Relaxed structures from a DFT study of these cases:
- an O vacancy with 2 N in place of 2 O beside it near the interface of amorphous HfO2 on amorphous In2O3
- an O vacancy near the interface of amorphous HfO2 on amorphous In2O3

They can include metastable forms and reference structures, such as a clean host or a free molecule. Learned potentials proposed many of the starting structures, and made any amorphous part.

A periodic cell (Hf40In52N2O155, charge +3, net moment 1 μB), relaxed in r2SCAN:
249
Lattice="11 0 0 0 11 0 0 0 26.2338" pbc="T T T"
O 7.747 3.7 0.055
O 9.559 7.055 0.218
Hf 7.686 8.059 0.227
Hf 5.868 5.245 0.358
In 1.898 5.495 0.368
O 4.079 6.168 0.386
O 5.811 9.299 0.382
O 10.979 4.479 0.513
In 9.777 0.148 0.618
O 1.005 0.781 0.584
O 7.676 0.854 0.749
O 2.679 3.538 1.021
In 4.035 8.08 1.091
O 2.659 9.6 1.075
In 5.704 0.221 1.426
In 0.695 2.786 1.536
O 6.883 6.76 1.537
O 3.757 1.151 1.621
O 8.723 9.325 1.586
In 10.873 8.115 1.681
O 1.742 7.041 1.914
O 9.848 1.802 2.018
In 7.924 2.747 2.089
O 5.544 4.539 2.203
In 2.106 0.052 2.451
O 6.051 1.979 2.59
In 4.142 3.022 2.659
O 1.002 4.506 3.024
O 0.276 9.984 3.011
O 4.45 7.342 3.13
O 8.209 4.508 3.287
O 1.256 1.712 3.414
In 6.435 6.033 3.435
In 7.781 9.472 3.379
O 5.826 10.238 3.452
In 10.168 5.17 3.625
In 2.458 6.127 3.607
O 10.382 7.314 3.637
In 10.164 1.04 4.039
O 8.138 1.702 4.199
O 3.384 4.37 4.244
O 7.313 7.732 4.311
O 2.787 10.252 4.478
In 6.178 1.102 4.564
O 4.256 2.031 4.597
In 4.402 8.832 4.595
In 0.891 8.981 4.719
O 10.298 3.11 4.777
In 1.411 3.318 4.846
O 9.035 10.204 4.869
O 2.475 7.636 5.091
In 8.303 3.561 5.418
O 6.28 5.307 5.408
In 9.073 7.546 5.404
O 9.242 5.506 5.639
O 1.168 5.316 5.658
In 4.764 3.887 5.793
In 3.257 0.78 5.947
O 0.404 0.484 6.079
O 6.562 2.676 6.168
O 5.234 0.017 6.287
O 10.737 8.48 6.356
N 1.354 1.573 6.454
O 4.789 8.179 6.535
In 2.552 6.535 6.913
In 8.87 10.094 6.99
In 10.645 5.151 7.147
In 6.044 6.564 7.109
O 7.831 8.141 7.057
O 3.987 2.498 7.304
N 10.793 0.038 7.365
O 4.236 5.324 7.355
O 9.485 3.354 7.47
In 5.886 1.587 7.804
In 5.562 9.588 7.934
In 10.931 1.973 8.248
O 1.543 4.894 8.182
O 7.32 10.987 8.16
In 0.388 9.005 8.425
O 10.216 6.703 8.534
O 1.891 7.61 8.544
O 7.319 5.418 8.588
In 3.085 3.69 8.702
O 4.518 0.207 9.031
In 8.288 7.404 9.041
O 6.016 7.874 9.036
O 9.412 9.353 9.208
In 8.611 3.685 9.392
O 6.523 2.623 9.533
O 1.615 2.223 9.554
In 0.877 6.037 9.809
O 10.521 4.321 9.934
In 2.623 0.425 9.958
O 9.556 1.759 10.006
In 6.034 4.751 10.119
In 8.342 10.995 10.139
O 4.095 4.246 10.345
O 1.328 9.906 10.289
In 5.521 1.148 10.882
O 6.413 10.176 10.895
O 7.999 7.563 11.114
In 5.542 8.199 11.113
In 0.418 2.995 11.24
O 3.505 7.493 11.208
O 7.83 4.456 11.31
O 0.426 7.249 11.424
O 3.616 1.224 11.594
O 1.672 4.869 11.586
O 5.743 6.127 11.672
In 9.744 8.386 11.867
In 1.974 8.675 11.904
O 9.022 10.335 12.023
O 7.139 1.284 12.134
In 3.693 5.531 12.065
In 8.273 2.918 12.616
In 7.583 6.204 12.731
O 0.944 1.67 12.819
O 10.218 3.791 12.884
In 0.193 5.628 12.995
O 4.502 3.794 13.142
In 2.988 2.419 13.24
O 5.897 8.662 13.181
In 7.128 10.355 13.178
O 0.263 9.14 13.287
O 9.48 6.913 13.426
O 3.185 9.164 13.528
In 10.283 10.951 13.589
O 9.261 1.689 14.054
O 1.591 3.993 14.233
O 3.967 6.179 14.166
O 7.142 3.482 14.27
O 6.7 6.061 14.596
O 8.845 9.468 14.612
O 3.632 1.089 14.672
Hf 0.116 2.695 14.671
O 0.769 6.485 14.788
Hf 4.548 8.187 14.753
In 2.246 10.492 14.811
Hf 5.397 4.381 14.873
O 6.866 0.405 15.073
O 0.498 0.6 15.198
Hf 10.451 8.072 15.204
Hf 2.44 5.575 15.564
Hf 7.93 2.232 15.712
O 9.646 3.691 15.668
O 1.219 8.893 15.71
O 6.273 8.515 15.795
O 3.585 3.909 15.923
O 3.885 9.799 16.07
Hf 4.911 0.678 16.243
O 5.895 2.629 16.336
O 9.203 6.582 16.267
O 3.372 7.246 16.344
Hf 7.142 6.875 16.492
Hf 8.052 10.075 16.478
O 9.128 0.831 16.594
O 0.87 2.516 16.628
O 5.694 5.399 16.747
O 10.011 9.343 16.884
Hf 9.379 4.787 17.32
Hf 0.086 0.817 17.447
O 1.742 5.102 17.379
Hf 2.258 8.562 17.405
O 8.049 3.257 17.538
O 6.279 10.777 17.468
O 3.631 1.209 17.65
Hf 2.557 3.165 17.686
O 7.819 8.401 17.766
O 1.484 10.442 17.895
Hf 6.238 4.012 18.049
O 0.648 7.51 18.091
O 7.648 5.649 18.26
O 4.384 3.483 18.566
O 10.608 4.48 18.788
Hf 9.914 8.638 18.835
O 8.491 10.394 18.82
O 1.473 1.71 18.958
O 10.051 1.591 19.062
Hf 6.571 9.708 19.133
O 3.175 9.095 19.179
O 5.835 7.872 19.341
Hf 2.912 0.184 19.395
Hf 1.201 5.851 19.367
O 3.127 6.322 19.532
O 2.118 3.92 19.648
O 9.034 7.224 19.906
O 4.964 10.756 19.901
O 6.132 4.462 20.104
Hf 0.209 2.951 20.154
Hf 7.132 6.416 20.226
O 10.496 9.925 20.256
Hf 8.931 0.6 20.457
Hf 4.092 3.668 20.548
Hf 4.021 7.706 20.477
O 7.197 1.797 20.614
O 0.48 7.432 20.603
O 3.647 1.708 20.802
O 7.183 10.237 21.068
O 0.264 4.903 21.184
O 1.909 10.76 21.206
O 8.428 5.123 21.261
O 9.562 2.488 21.384
O 5.454 6.66 21.445
Hf 5.62 0.779 21.55
Hf 0.838 9.095 21.709
Hf 9.891 6.51 21.824
Hf 7.448 3.492 21.851
O 1.068 2.459 21.999
O 3.18 4.695 21.99
O 7.783 7.565 22.009
O 2.774 8.096 22.005
O 5.364 2.838 22.165
O 9.312 0.113 22.406
O 10.008 8.505 22.614
O 4.245 10.897 22.728
Hf 2.45 1.052 22.818
Hf 8.051 9.53 22.897
Hf 1.303 4.408 23
O 0.706 6.46 23.142
O 6.429 4.795 23.17
Hf 10.2 1.785 23.329
Hf 6.39 6.818 23.343
O 6.768 0.336 23.543
O 8.18 2.799 23.569
Hf 4.432 4.363 23.635
O 6.138 8.849 23.616
O 0.79 0.589 23.848
O 2.984 2.787 23.817
O 4.472 6.43 23.828
O 1.163 9.024 23.798
O 9.298 6.217 23.876
Hf 2.591 7.288 23.943
O 10.765 3.645 24.047
O 2.486 5.172 24.508
Hf 4.997 10.271 24.514
Hf 10.47 7.829 24.635
O 3.123 0.392 24.84
O 8.577 8.94 24.785
O 3.514 8.843 24.976
O 9.306 1.133 25.061
Hf 7.366 1.751 25.109
O 6.859 6.553 25.317
In 9.428 4.758 25.394
O 5.059 3.714 25.467
Hf 1.719 10.11 25.511
O 5.458 0.995 25.632
O 1.259 7.282 25.583
In 3.552 2.165 25.879
O 10.857 9.432 26.18

A periodic cell (Hf40In52N2O155, charge +4, net moment 2 μB), relaxed in r2SCAN:
249
Lattice="11 0 0 0 11 0 0 0 26.2338" pbc="T T T"
O 10.891 9.472 0.026
O 7.83 3.735 0.116
O 9.602 7.025 0.201
Hf 7.735 8.084 0.243
O 5.918 9.363 0.343
Hf 5.884 5.266 0.39
In 1.96 5.555 0.389
O 0.108 4.512 0.534
O 4.109 6.2 0.47
O 1.154 0.829 0.619
In 9.929 0.234 0.709
O 7.831 0.824 0.839
In 4.15 8.184 1.013
O 2.829 3.603 1.095
O 2.713 9.653 1.155
In 5.822 0.26 1.484
In 0.871 2.881 1.592
O 6.921 6.852 1.647
O 3.878 1.196 1.711
In 10.83 8.102 1.713
O 8.761 9.164 1.742
O 1.68 7.095 1.925
O 10.042 1.909 2.032
In 8.091 2.783 2.162
O 5.703 4.481 2.228
In 2.195 0.135 2.523
O 6.24 1.927 2.722
In 4.336 2.963 2.844
O 4.482 7.46 3.017
O 1.268 4.636 3.114
O 0.241 10.213 3.122
O 8.573 4.605 3.228
In 6.814 5.777 3.445
In 2.777 6.194 3.446
In 7.582 9.079 3.402
O 5.766 10.143 3.383
O 1.476 1.867 3.465
O 10.464 7.422 3.783
In 10.458 5.225 3.894
In 10.405 1.235 4.083
O 8.392 1.891 4.173
O 3.699 4.47 4.427
In 4.341 8.908 4.511
In 6.523 0.908 4.646
O 7.424 7.423 4.622
O 2.771 10.361 4.588
In 0.992 9.026 4.66
O 4.502 1.916 4.758
O 10.555 3.269 4.93
In 1.732 3.491 4.91
O 2.508 7.642 4.976
O 8.004 10.297 5.007
O 6.666 4.922 5.403
In 8.474 3.531 5.577
In 9.332 7.53 5.588
O 1.275 5.414 5.851
O 9.462 5.533 5.931
In 5.088 3.608 5.986
O 10.466 0.468 6.079
In 3.286 0.82 6.198
O 4.848 7.793 6.214
O 6.834 2.319 6.286
O 10.835 8.817 6.388
O 5.136 10.719 6.543
N 1.913 2.387 6.69
In 2.981 6.341 6.733
In 6.484 6.634 6.726
In 8.939 10.247 6.825
O 8.134 8.151 7.239
In 0.053 1.846 7.445
In 10.906 5.069 7.435
O 4.749 5.245 7.422
O 9.546 3.3 7.549
O 4.417 2.309 7.611
In 4.41 9.188 7.828
In 6.148 1.188 7.946
O 2.62 10.537 7.996
O 2.761 7.812 8.147
In 1.022 8.832 8.241
O 8.072 0.396 8.293
O 1.93 5.1 8.379
O 7.493 5.545 8.427
In 2.771 3.211 8.509
O 10.733 7.004 8.606
O 5.722 8.081 8.947
N 10.271 10.095 8.879
In 8.629 7.219 9.035
In 5.687 4.82 9.344
O 1.134 1.948 9.433
O 6.601 2.874 9.435
In 8.574 3.688 9.438
O 9.543 9.519 9.711
O 5.675 0.224 9.794
O 10.518 4.495 9.751
In 2.324 0.277 9.956
In 1.133 5.981 10.046
O 4.03 3.739 10.17
In 7.833 0.333 10.376
O 1.41 9.512 10.368
O 9.194 1.983 10.713
In 5.13 7.927 10.848
O 7.95 7.526 10.933
In 5.177 1.993 10.986
In 0.158 2.884 11.123
O 3.091 7.065 11.116
O 5.547 5.896 11.209
O 7.849 4.458 11.34
O 3.319 1.184 11.476
O 1.571 4.573 11.635
O 0.227 7.075 11.554
In 3.639 5.093 11.876
In 9.545 8.338 11.967
In 1.803 8.432 12.081
O 8.634 10.257 12.077
O 6.754 1.171 12.154
In 8.167 2.799 12.523
In 7.379 6.093 12.478
O 5.705 8.659 12.708
O 0.712 1.522 12.784
O 10.137 3.678 12.905
O 4.502 3.405 12.958
In 10.938 5.523 13.022
In 2.744 2.254 13.234
O 0.087 9.106 13.287
O 9.21 6.853 13.433
In 6.903 10.27 13.374
In 10.162 10.953 13.512
O 3.115 8.946 13.574
O 3.763 5.836 13.935
O 9.095 1.627 14.064
O 7.094 3.51 14.239
O 1.498 3.839 14.242
O 6.259 6.17 14.257
Hf 4.565 7.755 14.414
O 3.587 0.951 14.606
Hf 10.979 2.609 14.671
O 8.764 9.45 14.673
Hf 5.263 4.247 14.768
O 0.627 6.407 14.758
In 2.191 10.39 14.826
O 6.785 0.395 15.126
O 0.414 0.525 15.195
Hf 10.335 8.038 15.232
O 6.117 8.512 15.381
Hf 2.312 5.469 15.486
Hf 7.841 2.245 15.711
O 9.564 3.668 15.683
O 1.12 8.832 15.713
O 3.511 3.825 15.843
O 3.35 7.19 16.077
O 9.055 6.538 16.168
Hf 4.819 0.62 16.281
O 5.813 2.627 16.289
Hf 7.054 6.931 16.311
O 3.684 9.876 16.317
O 5.7 5.386 16.529
Hf 8.039 10.108 16.537
O 9.094 0.848 16.63
O 0.804 2.491 16.624
O 9.866 9.126 16.962
Hf 9.281 4.799 17.324
Hf 2.352 8.56 17.313
O 1.755 5.088 17.359
Hf 0.035 0.835 17.484
O 7.964 3.267 17.548
O 6.274 10.863 17.504
O 7.362 8.434 17.57
O 3.55 1.249 17.664
Hf 2.498 3.122 17.69
Hf 6.167 4.082 17.972
O 1.31 10.33 17.988
O 0.737 7.452 18.065
O 7.547 5.723 18.17
O 4.312 3.607 18.489
O 10.563 4.513 18.764
O 8.524 10.258 18.857
O 1.402 1.677 18.968
Hf 10.191 8.661 18.976
O 9.98 1.616 19.073
Hf 6.551 9.708 19.14
O 3.114 9.004 19.189
Hf 1.201 5.845 19.339
Hf 2.825 0.144 19.384
O 5.792 7.915 19.465
O 2.048 3.898 19.629
O 3.174 6.176 19.637
O 9.019 7.318 19.812
O 4.88 10.756 19.8
O 6.104 4.531 20.012
Hf 0.159 2.977 20.17
Hf 7.128 6.442 20.2
O 10.57 10.042 20.373
Hf 8.902 0.599 20.491
Hf 4.052 3.841 20.487
Hf 4.01 7.657 20.526
O 7.194 1.856 20.606
O 0.462 7.539 20.551
O 3.657 1.799 20.655
O 7.123 10.331 21.087
O 0.246 4.967 21.167
O 8.421 5.161 21.234
Hf 5.487 0.931 21.314
O 2.021 10.781 21.273
O 9.556 2.516 21.403
O 5.463 6.599 21.482
Hf 9.869 6.575 21.835
Hf 0.889 9.143 21.79
Hf 7.453 3.525 21.878
O 1.08 2.506 22.019
O 3.139 4.733 22.016
O 7.803 7.584 21.991
O 2.798 8.129 22.047
O 5.323 2.967 22.062
O 9.29 0.164 22.441
O 10.032 8.554 22.634
O 4.427 0.124 22.777
Hf 2.487 1.125 22.879
Hf 8.037 9.583 22.949
Hf 1.284 4.486 23.006
O 0.72 6.543 23.119
O 6.478 4.798 23.224
Hf 10.227 1.825 23.358
Hf 6.437 6.826 23.361
O 8.146 2.72 23.555
Hf 4.448 4.392 23.631
O 6.11 8.845 23.578
O 6.996 0.17 23.924
O 0.84 0.635 23.871
O 3.033 2.821 23.875
O 9.322 6.246 23.868
O 4.511 6.451 23.867
O 1.208 9.082 23.851
O 10.739 3.714 24.041
Hf 2.64 7.332 23.987
O 2.489 5.224 24.51
Hf 10.507 7.86 24.639
Hf 5.114 10.346 24.555
O 8.619 8.918 24.802
O 3.202 0.407 24.875
O 3.582 8.867 25.05
O 9.461 1.251 25.155
Hf 7.484 1.745 25.209
O 6.872 6.579 25.374
O 5.082 3.801 25.478
In 9.498 4.829 25.486
O 1.295 7.324 25.582
Hf 1.789 10.149 25.593
O 5.527 1.093 25.729
In 3.633 2.199 25.956

A periodic cell (Hf40In52N2O155, charge +2), relaxed in r2SCAN:
249
Lattice="11 0 0 0 11 0 0 0 26.2338" pbc="T T T"
O 7.821 3.69 0.03
O 9.566 7.065 0.188
Hf 7.702 8.103 0.186
Hf 5.84 5.32 0.339
O 5.861 9.367 0.329
In 1.932 5.579 0.394
O 0.059 4.541 0.489
O 4.078 6.253 0.454
O 1.095 0.835 0.585
In 9.873 0.227 0.661
O 7.775 0.841 0.75
O 2.775 3.618 1.025
In 4.117 8.199 1.115
O 2.69 9.674 1.112
In 5.768 0.289 1.424
In 0.812 2.895 1.549
O 3.823 1.218 1.628
O 6.836 6.879 1.55
O 8.735 9.262 1.634
In 10.801 8.124 1.684
O 1.681 7.144 1.931
O 9.987 1.919 1.981
In 8.04 2.813 2.094
O 5.686 4.525 2.165
In 2.137 0.145 2.473
O 6.192 1.971 2.621
In 4.276 3.028 2.7
O 1.167 4.653 3.014
O 4.43 7.492 3.132
O 0.18 10.244 3.119
O 8.441 4.629 3.217
In 7.603 9.28 3.32
O 5.718 10.213 3.333
O 1.433 1.885 3.425
In 6.669 5.9 3.408
In 2.639 6.266 3.549
O 10.365 7.452 3.701
In 10.373 5.276 3.783
In 10.357 1.252 4.072
O 8.342 1.895 4.09
O 3.585 4.484 4.229
O 7.309 7.594 4.387
O 2.722 10.399 4.528
In 6.461 0.972 4.596
O 4.499 2.056 4.612
In 4.359 8.985 4.643
In 0.868 9.057 4.688
O 10.498 3.294 4.867
In 1.649 3.535 4.858
O 7.958 10.364 5.033
O 2.464 7.763 5.062
In 8.41 3.602 5.435
O 6.553 5.125 5.397
In 9.056 7.52 5.504
O 1.177 5.51 5.663
In 4.966 3.817 5.809
O 9.341 5.523 5.764
In 3.322 0.952 5.945
O 10.413 0.502 6.088
O 6.815 2.48 6.176
O 10.608 8.715 6.292
O 5.145 10.91 6.277
O 4.77 8.123 6.501
N 1.934 2.363 6.631
In 2.697 6.562 6.856
In 8.879 10.217 6.858
In 6.121 6.55 7.012
O 7.821 7.978 7.138
In 10.754 5.119 7.249
O 4.361 5.362 7.164
O 4.421 2.555 7.418
In 0.105 1.844 7.468
O 9.551 3.283 7.518
In 6.066 1.473 7.813
In 5.432 9.525 7.975
O 1.65 4.957 8.195
O 7.241 10.821 8.24
In 0.375 8.729 8.443
In 2.872 3.34 8.494
O 2.039 7.616 8.496
O 7.32 5.282 8.591
O 10.297 6.786 8.558
N 9.921 10.194 8.731
O 4.317 0.084 9.047
O 5.94 7.789 9.025
In 8.225 7.245 9.083
O 1.281 1.95 9.393
In 8.654 3.643 9.426
O 6.557 2.444 9.62
O 9.226 9.153 9.679
O 10.525 4.393 9.925
In 1.047 5.971 9.879
In 2.426 0.288 10.005
In 5.921 4.553 10.025
O 3.94 4.121 10.129
In 8.246 0.027 10.197
O 1.283 9.694 10.382
O 9.234 1.894 10.613
In 5.356 1.028 10.859
O 6.317 10.109 10.888
In 0.24 2.846 11.141
O 7.895 7.44 11.139
In 5.506 8.061 11.094
O 3.424 7.357 11.22
O 7.742 4.363 11.286
O 0.356 7.152 11.429
O 3.44 1.226 11.529
O 1.643 4.742 11.611
O 5.672 5.967 11.59
In 9.646 8.344 11.843
In 3.659 5.376 11.986
In 1.912 8.529 11.991
O 8.854 10.302 12.113
O 6.733 1.243 12.361
In 8.192 2.712 12.472
In 7.548 6.01 12.691
O 0.86 1.606 12.788
O 10.149 3.713 12.865
In 0.106 5.538 12.956
O 4.45 3.705 13.113
In 2.891 2.374 13.216
O 5.801 8.58 13.158
In 6.968 10.303 13.19
O 0.158 9.064 13.287
O 9.412 6.844 13.406
O 3.131 9.11 13.552
In 10.188 10.878 13.611
O 9.18 1.633 14.032
O 3.928 6.099 14.142
O 7.137 3.486 14.207
O 1.545 3.923 14.236
Hf 0.047 2.645 14.621
O 6.644 6.044 14.557
O 3.591 1.047 14.651
O 0.739 6.441 14.726
Hf 4.5 8.098 14.738
O 8.791 9.377 14.667
Hf 5.363 4.337 14.826
In 2.201 10.465 14.811
O 6.828 0.353 15.109
O 0.44 0.553 15.178
Hf 10.411 8.016 15.181
Hf 2.394 5.521 15.523
Hf 7.882 2.223 15.654
O 9.621 3.66 15.654
O 1.18 8.846 15.69
O 6.193 8.467 15.799
O 3.552 3.869 15.909
O 3.831 9.76 16.078
Hf 4.883 0.633 16.219
O 5.858 2.608 16.289
O 9.191 6.544 16.256
O 3.322 7.19 16.325
Hf 7.12 6.851 16.448
Hf 8.04 10.07 16.489
O 9.094 0.83 16.581
O 0.845 2.464 16.606
O 5.673 5.376 16.708
O 10.017 9.362 16.9
Hf 9.358 4.75 17.305
Hf 0.051 0.782 17.425
O 1.705 5.066 17.359
Hf 2.252 8.551 17.37
O 8.01 3.237 17.504
O 6.237 10.743 17.482
O 3.627 1.187 17.645
Hf 2.53 3.133 17.657
O 7.805 8.379 17.745
O 1.486 10.432 17.866
Hf 6.208 3.999 18.014
O 0.642 7.491 18.079
O 7.624 5.632 18.235
O 4.361 3.468 18.546
O 10.583 4.463 18.788
Hf 9.923 8.627 18.822
O 8.476 10.378 18.824
O 10.038 1.585 19.047
O 1.461 1.685 18.956
Hf 6.562 9.687 19.131
O 3.146 9.067 19.177
Hf 1.191 5.836 19.343
O 5.822 7.852 19.333
Hf 2.899 0.167 19.378
O 3.126 6.283 19.536
O 2.104 3.903 19.633
O 9.037 7.202 19.887
O 4.948 10.725 19.909
Hf 0.209 2.941 20.142
O 6.118 4.459 20.078
Hf 7.133 6.401 20.197
O 10.51 9.923 20.236
Hf 8.931 0.6 20.446
Hf 4.081 3.672 20.524
Hf 4.015 7.684 20.462
O 7.2 1.798 20.606
O 0.487 7.432 20.589
O 3.659 1.705 20.784
O 7.179 10.245 21.069
O 0.267 4.909 21.18
O 1.92 10.768 21.215
O 8.42 5.128 21.261
O 9.57 2.49 21.369
O 5.464 6.656 21.447
Hf 5.614 0.782 21.526
Hf 0.853 9.096 21.697
Hf 7.45 3.489 21.846
Hf 9.898 6.518 21.809
O 1.08 2.468 22.001
O 3.186 4.706 21.98
O 7.793 7.586 21.99
O 2.792 8.1 22.004
O 5.366 2.848 22.151
O 9.337 0.12 22.393
O 10.025 8.515 22.598
O 4.269 10.914 22.737
Hf 2.473 1.067 22.824
Hf 8.062 9.549 22.888
Hf 1.316 4.437 22.998
O 0.722 6.486 23.138
O 6.447 4.796 23.172
Hf 10.231 1.8 23.314
Hf 6.42 6.822 23.325
O 8.202 2.781 23.544
O 6.802 0.326 23.558
Hf 4.444 4.38 23.62
O 6.166 8.846 23.642
O 3.004 2.807 23.823
O 1.182 9.057 23.794
O 0.829 0.614 23.867
O 9.316 6.241 23.863
O 4.505 6.447 23.852
Hf 2.62 7.32 23.948
O 10.773 3.668 24.034
O 2.504 5.209 24.504
Hf 5.049 10.312 24.527
Hf 10.496 7.854 24.616
O 8.627 8.978 24.774
O 3.174 0.418 24.859
O 3.54 8.874 24.997
O 9.38 1.152 25.059
Hf 7.445 1.765 25.127
O 6.899 6.562 25.315
In 9.475 4.795 25.405
O 5.06 3.79 25.472
Hf 1.757 10.139 25.529
O 5.517 1.058 25.636
O 1.282 7.33 25.57
In 3.582 2.204 25.893
O 10.886 9.474 26.227

A periodic cell (Hf40In52N2O155, charge +1, net moment 1 μB), relaxed in r2SCAN:
249
Lattice="11 0 0 0 11 0 0 0 26.2338" pbc="T T T"
O 9.568 7.084 0.184
Hf 7.733 8.182 0.186
O 5.848 9.478 0.188
Hf 5.552 5.561 0.304
In 1.835 5.547 0.429
O 7.812 0.528 0.491
O 0.024 4.451 0.465
In 9.895 0.183 0.642
O 1.11 0.844 0.574
O 3.822 6.454 0.634
O 2.73 9.489 1.008
O 2.666 3.611 1.082
In 5.914 0.358 1.372
In 4.417 8.341 1.375
O 6.427 7.266 1.54
O 3.931 1.229 1.555
In 0.699 2.781 1.558
In 10.851 8.214 1.638
O 8.823 9.225 1.593
O 9.831 1.772 2.081
O 5.698 4.71 2.099
In 8.141 3.259 2.157
In 2.182 0.04 2.312
O 1.057 6.578 2.331
O 6.41 2.109 2.458
In 4.317 3.158 2.506
O 0.405 9.896 2.806
O 8.383 5.244 2.865
O 6.131 10.279 3.218
O 0.07 3.806 3.349
In 6.528 6.231 3.413
O 4.428 7.527 3.391
O 1.631 1.751 3.52
In 8.077 9.371 3.478
In 10.317 5.7 3.659
In 2.562 6.624 3.832
O 9.913 7.841 3.942
O 3.394 4.614 4.005
O 3.224 10.179 3.957
In 10.303 1.733 4.202
O 8.355 2.624 4.278
In 6.558 1.223 4.449
O 4.552 2.265 4.355
O 7.099 7.926 4.589
In 1.638 3.616 4.799
In 4.943 9.121 4.782
In 0.491 9.271 4.808
O 8.368 10.966 4.791
In 3.282 0.788 5.141
O 1.153 5.662 5.238
O 2.155 8.12 5.323
O 6.269 5.337 5.395
O 0.098 0.273 5.525
O 9.324 5.468 5.628
In 4.659 3.948 5.67
In 7.894 3.941 5.813
O 5.253 0.062 5.886
In 8.837 7.457 5.917
O 0.009 2.966 5.994
O 6.324 2.658 6.222
N 2.52 2.169 6.498
O 10.229 8.874 6.541
O 4.735 8.293 6.705
In 9.124 10.734 6.705
In 2.252 6.743 6.904
O 3.95 5.356 7.145
O 3.768 2.543 7.259
In 10.446 4.617 7.28
In 5.754 6.508 7.268
In 0.6 1.498 7.398
O 8.917 3.12 7.435
O 7.459 7.893 7.387
In 5.719 1.329 7.66
O 1.408 5.003 7.989
O 7.354 10.906 7.987
O 9.947 6.436 8.283
In 5.807 9.366 8.273
N 10.329 0.15 8.409
O 7.088 5.181 8.559
O 1.559 7.667 8.619
In 0.163 9.168 8.645
In 2.878 3.794 8.693
O 4.434 0.071 8.897
In 8.15 7.043 9.188
O 5.687 7.484 9.237
O 1.576 2.172 9.38
In 8.426 3.301 9.384
O 6.331 2.389 9.48
O 10.369 4.168 9.642
In 0.573 6.019 9.699
O 9.405 8.792 9.746
In 2.561 0.379 9.9
In 8.617 10.803 9.911
In 5.937 4.566 10.191
O 3.971 4.186 10.3
O 6.493 9.925 10.413
O 1.275 9.924 10.498
O 9.202 1.764 10.7
In 5.551 0.808 10.764
In 0.223 2.867 11.028
O 7.743 4.213 11.272
O 7.789 7.254 11.255
O 3.445 7.36 11.34
In 5.557 7.939 11.259
O 1.518 4.734 11.413
O 0.31 7.123 11.433
O 3.634 1.052 11.514
O 5.647 5.847 11.845
In 9.553 8.244 11.859
In 1.88 8.534 11.938
In 3.543 5.382 12.053
O 8.89 10.258 12.053
O 6.68 1.078 12.438
In 8.172 2.547 12.46
O 0.895 1.589 12.675
O 10.149 3.676 12.809
In 7.61 5.781 12.796
In 0.145 5.498 12.951
In 2.981 2.228 13.112
In 10.442 0.003 13.241
O 4.385 3.694 13.162
O 5.764 8.742 13.192
O 0.112 9.034 13.291
O 9.422 6.758 13.44
In 7.165 10.257 13.354
O 3.057 9.06 13.584
O 9.224 1.563 14.013
O 7.162 3.508 14.15
O 1.553 3.934 14.17
O 3.931 6.085 14.196
Hf 0.072 2.647 14.585
O 6.668 6.031 14.618
O 3.596 1.022 14.671
O 0.746 6.441 14.721
O 8.69 9.286 14.714
Hf 5.344 4.34 14.836
Hf 4.47 8.106 14.756
In 2.202 10.434 14.857
O 0.451 0.548 15.081
Hf 10.403 8.039 15.144
O 6.875 0.395 15.176
Hf 2.379 5.517 15.537
Hf 7.918 2.244 15.629
O 9.663 3.667 15.63
O 1.169 8.818 15.725
O 3.545 3.868 15.929
O 6.131 8.435 15.854
O 3.837 9.755 16.101
Hf 4.904 0.631 16.219
O 5.88 2.634 16.259
O 9.217 6.558 16.285
O 3.303 7.184 16.347
Hf 7.12 6.854 16.465
Hf 8.078 10.112 16.518
O 9.123 0.872 16.589
O 0.883 2.441 16.569
O 5.661 5.38 16.739
O 10.049 9.419 16.902
Hf 9.39 4.761 17.297
Hf 0.078 0.767 17.391
O 1.7 5.057 17.376
Hf 2.247 8.532 17.403
O 8.031 3.255 17.47
O 6.239 10.725 17.489
O 3.669 1.192 17.651
Hf 2.554 3.123 17.658
O 7.834 8.386 17.759
O 1.542 10.438 17.841
Hf 6.228 4.004 18.015
O 0.641 7.49 18.136
O 7.644 5.626 18.246
O 4.383 3.466 18.553
O 10.598 4.446 18.796
Hf 9.901 8.614 18.794
O 8.478 10.39 18.806
O 1.493 1.675 18.938
O 10.084 1.549 19.027
Hf 6.57 9.663 19.125
O 3.151 9.03 19.217
Hf 2.93 0.148 19.374
Hf 1.211 5.818 19.373
O 5.846 7.818 19.372
O 2.129 3.889 19.647
O 3.158 6.247 19.569
O 9.08 7.162 19.886
O 4.966 10.704 19.907
Hf 0.24 2.918 20.13
O 6.13 4.46 20.086
Hf 7.154 6.383 20.225
O 10.52 9.874 20.218
Hf 8.957 0.589 20.426
Hf 4.1 3.671 20.531
Hf 4.046 7.644 20.507
O 7.226 1.784 20.582
O 0.546 7.381 20.659
O 3.678 1.7 20.776
O 7.207 10.219 21.036
O 0.299 4.889 21.188
O 1.947 10.737 21.193
O 9.609 2.463 21.332
O 8.439 5.101 21.277
Hf 5.652 0.758 21.526
O 5.494 6.628 21.536
Hf 0.875 9.072 21.696
Hf 7.478 3.453 21.845
Hf 9.917 6.494 21.818
O 1.122 2.453 21.99
O 3.239 4.719 22.017
O 7.822 7.564 21.969
O 2.819 8.013 22.046
O 5.392 2.828 22.149
O 9.363 0.094 22.367
O 10.043 8.495 22.597
O 4.284 10.902 22.702
Hf 2.523 1.05 22.795
Hf 8.064 9.533 22.856
Hf 1.341 4.416 23.012
O 6.497 4.734 23.23
O 0.667 6.418 23.235
Hf 10.286 1.755 23.285
Hf 6.55 6.764 23.39
O 6.819 0.272 23.475
O 8.259 2.707 23.488
Hf 4.488 4.345 23.643
O 6.195 8.788 23.63
O 0.882 0.525 23.79
O 3.025 2.792 23.831
O 9.209 6.236 23.847
O 1.197 8.953 23.778
O 10.787 3.648 23.997
Hf 2.67 7.276 23.999
O 4.624 6.378 24.066
O 2.515 5.191 24.534
Hf 5.1 10.311 24.512
Hf 10.497 7.835 24.62
O 8.615 8.955 24.747
O 3.564 8.888 24.831
O 3.202 0.398 24.854
O 9.513 1.178 25.043
Hf 7.528 1.74 25.133
In 9.468 4.757 25.351
O 6.966 6.529 25.423
Hf 1.828 10.043 25.447
O 5.552 1.157 25.53
O 4.948 3.896 25.584
O 1.3 7.339 25.662
In 3.567 2.188 25.887
O 10.914 9.486 26.092
O 7.976 3.525 26.226
